DFT results

SCAN run on CaIn₂SnTe₄ (No. 10) finished: electronic density of states near the Fermi level (within about 0.4 eV) = 0.427 states/eV per atom
DFT-HSE06 run on ordered Zr₀.₅Ti₀.₅Pd (No. 123) finished: electronic density of states near the Fermi level (within about 0.4 eV) = 0.679 states/eV per atom
optB88-vdW run on MnFe₄PdNi₄ (No. 99) finished: electronic density of states near the Fermi level (within about 0.4 eV) = 0.983 states/eV per atom, spin polarization near EF = -23.23 %, highest spin magnetic moment among all atomic sites = 2.995 μB
DFT-HSE06 run on Y₂Ru₃CoSi₄ (No. 115), Fe at the Co position, site fraction 1/4 finished: electronic density of states near the Fermi level (within about 0.4 eV) = 0.334 states/eV per atom
DFT (LDA) run on Ti₄GaC₂S (No. 187), neutral Ti vacancy defect (site 1 of 2), 32 atoms/cell finished: electronic density of states near the Fermi level (within about 0.4 eV) = 0.395 states/eV per atom
DFT-r2SCAN run on ordered Ag₃In₀.₅Al₀.₅ (No. 148), neutral In self-interstitial, 32 atoms/cell finished: electronic density of states near the Fermi level (within about 0.4 eV) = 0.267 states/eV per atom
DFT-PBEsol run on Ru₇Co₅ (No. 156), Fe at the Ru position (site 5 of 7), with 4.76% iron (remark: not the ground state) finished: electronic density of states near the Fermi level (within about 0.4 eV) = 1.091 states/eV per atom, spin polarization near EF = -7.01 %, M_tot per cell = 18.41 μB, highest spin magnetic moment among all atomic sites = 1.450 μB
DFT-PBEsol run on CoAu₂Cu₃Sn₆ (No. 156), neutral Cu vacancy defect (next to 1 Au, 1 Cu and 6 Sn), 36 atoms/cell finished: electronic density of states near the Fermi level (within about 0.4 eV) = 0.453 states/eV per atom
vdW-DF2 run on Ni₅GaBi (No. 123), Ge at the Bi position, site fraction 1/4 finished: electronic density of states near the Fermi level (within about 0.4 eV) = 0.709 states/eV per atom
r2SCAN+SOC run on IrSn (P-3m1), Ge substituting for Sn, 1 in 18 finished: electronic density of states near the Fermi level (within about 0.4 eV) = 0.423 states/eV per atom
DFT-r2SCAN run on TaMo₂CN₂ (No. 187), neutral Ta vacancy defect, 24 atoms/cell finished: electronic density of states near the Fermi level (within about 0.4 eV) = 0.294 states/eV per atom
LAK run on Rh₄PtAl₅ (No. 123), neutral Rh vacancy defect (site 1 of 2), 40 atoms/cell finished: electronic density of states near the Fermi level (within about 0.4 eV) = 0.302 states/eV per atom